crystal & system & theory & remark & result \\
\hline
hydroxylated α-cristobalite SiO$_2$(101) (single silanols, 4.9 OH/nm²) & reaction O-NbF4* + H2O → O-NbF3(OH)* + HF (co-reactant's ligand exchange; following O-H* + NbF5 → O-NbF4* + HF; the grafted Nb is bonded to one O and one OH of the surface), computational cell spanning 1.63 nm^2 & r²SCAN+rVV10 & not checked against measurements & adsorption energy before reaction (negative if bound) -0.97 eV; reaction energy (from the separated reactants to the separated products) 0.46 eV; reaction energy (from the separated reactants to the separated products, at the best site found) 0.22 eV; reaction energy (from the separated reactants to the adsorbed products, before desorption) -0.11 eV; desorption energy of the gaseous product 0.57 eV \\
Si(100)-(2×1), with one I on each dimer atom & etch step (*Si)2(*SiI)SiI + H2O(g) → (*Si)2(*SiI)Si(OH) + HI(g) (H2O replacing I), 1.18 nm² cell & HSE06-D3(BJ)//r²SCAN+rVV10 with a ωB97M-V cluster correction & not checked against measurements; includes the strain of a crowded layer & adsorption energy before reaction (negative if bound) -0.16 eV; reaction energy (from the separated reactants to the separated products) 0.11 eV; reaction energy (from the separated reactants to the adsorbed products, before desorption) -0.25 eV; desorption energy of the gaseous product 0.37 eV \\